Computed values

DD-RSH-CAM run on Ba2Nb2O8Sr [R-3m] finished: calculated E_g (direct) = 7.577 eV
HISS+SOC run on ordered Hf0.5Ti0.5Ge2 [Amm2] finished: calculated E_g = 0.00 eV
PET-MAD-S 1.6 (machine-learned potential) run on ordered LiIn0.5Al0.5Se0.5S1.5 [P1], (001) in-plane biaxial strain of -1.6% finished: frequency of the lowest Γ-point optical mode (negative values denote imaginary frequencies) = 90.92 cm⁻¹
SevenNet-0 (machine-learned potential) run on Hg4ZnS5 [I-4m2] finished: shear modulus (VRH average) = 13.84 GPa, polycrystalline Young's modulus (Hill) = 38.06 GPa, c11 = 73.46 GPa, c12 = 30.68 GPa, c13 = 45.78 GPa, c33 = 66.90 GPa
PBEsol run on B3Ga5Sb8 [R3m] (remark: without LO-TO splitting) finished: maximum zone-center phonon frequency (no LO-TO splitting) = 549 cm⁻¹
PBEsol run on BaPb2SrO4 [Cmmm] finished: bulk elastic modulus = 92 GPa
PET-OMat-S (machine-learned potential) run on CHfSbTa [P-6m2] finished: frequency of the lowest Γ-point optical mode (negative values denote imaginary frequencies) = 56.58 cm⁻¹
EAM (force field) run on α-PtTi (remark: without LO-TO splitting) finished: maximum zone-center phonon frequency (no LO-TO splitting) = 257 cm⁻¹
HSE06 run on NiPt7 [Fm-3m], (001) in-plane biaxial strain of +2% finished: atomic volume = 15.0 Å^3/atom
PBEsol run on InNZr3 [Pm-3m] (remark: without LO-TO splitting) finished: maximum zone-center phonon frequency (no LO-TO splitting) = 519 cm⁻¹
HSE06 run on F6HgKLi [P312] finished: atomic volume = 16.5 Å^3/atom
PBEsol run on CdS7Zn6 [R3m], under +5.4% shear between [11-20] and [0001] (remark: without LO-TO splitting) finished: maximum zone-center phonon frequency (no LO-TO splitting) = 344 cm⁻¹
PBEsol run on As4PdSr3 [Immm] finished: density of electronic states g(E) within roughly 0.2 eV on either side of the Fermi level = 0.300 states/eV per atom, shear modulus (VRH average) = 25.36 GPa, polycrystalline Young's modulus (Hill) = 65.72 GPa, polycrystalline Poisson's ratio ν (Hill average) = 0.296, polycrystalline longitudinal elastic wave velocity v_l = 4.077 km s⁻¹, aggregate shear-wave velocity V_S = 2.195 km s⁻¹
r²SCAN run on Al2Ba2MoO9Sr [P-3m1] finished: mean electronic dielectric constant ε_∞ = 4.663, static refractive index n(0) averaged over directions = 2.159
HSE06 run on LaScSe2 [R3m] finished: frequency of the lowest Γ-point optical mode (negative values denote imaginary frequencies) = 121.7 cm⁻¹
r²SCAN run on InSbSn [P3m1], under uniaxial strain of +0.75% in the [0001] direction finished: density of electronic states g(E) within roughly 0.2 eV on either side of the Fermi level = 0.368 states/eV per atom, average Fermi velocity = 8.925 10⁵ m/s